Computed values

Task: estimate the PBEsol on r2SCAN geometries result for the recoil ejection of F from the surface of fluorinated monoclinic HfO2(001), with 7.6 bridging F per nm², then modified (added HF: 0.9 per nm²) (T = 0 K, cell area A = 1.06 nm², outward recoil ⊥ surface, outermost F bound to 1 surface Hf) (remark: not checked against measurements).
Answer: energy to remove a neutral F atom to infinity without relaxation 7.53 eV

Q: What does RPBE on r2SCAN geometries give for the recoil ejection of AlH from the surface of clean Al(111) + 7.3 H/nm² (collective outward surface-normal kick of AlH, 2 Al-Al and 3 Al-H substrate bonds, Al 1.58 Å below the highest atom, 0.83 nm² cell, 0 K) (remark: the same calculation in r2SCAN missed its lab check on differences between elements' cohesive energies)?
A: The neutral AlH removal energy at frozen geometry is 4.09 eV.

Task: estimate the PBEsol on r2SCAN geometries result for the recoil ejection of SiBr from the surface of hydrogen-terminated silicon (111) surface (one H per topmost atom) after replacing 7.8 hydrogen atoms per square nanometer with bromine (T = 0 K, supercell area 1.15 nm², outward normal recoil of the whole SiBr species, with its Si atom 2.23 Å deeper than the topmost atom and 3 Si–Si bonds to the surface) (remark: the same calculation in r2SCAN missed its lab check on differences between elements' cohesive energies).
Answer: neutral SiBr removal energy at frozen geometry 5.89 eV

Task: estimate the PBEsol on r2SCAN geometries result for the recoil ejection of Mo from the surface of clean Mo(110) + 10.7 H/nm² (outward normal kick, Mo site with 10 Mo-Mo and 3 Mo-H bonds to the surface, 1.06 Å down from the uppermost atom, 0.84 nm² surface cell at 0 K) (remark: the same calculation in r2SCAN missed its lab check on differences between elements' cohesive energies).
Answer: energy to remove a neutral Mo atom to infinity without relaxation 9.64 eV

Q: What does PBEsol on r2SCAN geometries give for the recoil ejection of Cl from the surface of initially bare α-quartz SiO2(0001), closed by siloxane bridges, then modified (added HCl: 0.7 per nm²) (kick along the outward normal to the Cl atom, which has 1 Cl-Si bond to the surface and is outermost, 1.44 nm² cell at 0 K) (remark: not checked against measurements)?
A: The energy to remove a neutral Cl atom to infinity without relaxation is 5.26 eV.

Task: estimate the PBEsol on r2SCAN geometries result for the recoil ejection of Cl from the surface of initially bare α-Al2O3(0001), then modified (added HCl: 0.7 per nm²) (T = 0 K, cell area A = 1.37 nm², outward recoil ⊥ surface, outermost Cl bound to 1 surface Al) (remark: not checked against measurements).
Answer: energy to remove a neutral Cl atom to infinity without relaxation 5.69 eV

Q: What does HSE06 on r2SCAN geometries give for the recoil ejection of SiF(NH2) from the surface of reconstructed amorphous Si3N4 with NH2 and NH, plus 3.4 HF per nm² (T = 0 K, supercell area 1.16 nm², outward normal recoil of the whole SiF(NH2) species, with its Si atom 2.02 Å deeper than the topmost atom and 2 Si–N bonds to the surface) (remark: not checked against measurements; a learned potential made the glass)?
A: The neutral SiF(NH2) removal energy at frozen geometry is 8.52 eV.

Task: estimate the RPBE on r2SCAN geometries result for the recoil ejection of TiCl4 from the surface of clean TiN(100) after replacing N with 3 Cl at 2.8 nm⁻² (kick along the outward normal to the entire TiCl4 group with the ligands it shares with neighbours, 1 Ti–N and 4 Cl–Ti surface bonds, Ti 0.48 Å beneath the top atom, cell area 0.71 nm², 0 K) (remark: not checked against measurements).
Answer: neutral TiCl4 removal energy at frozen geometry 5.40 eV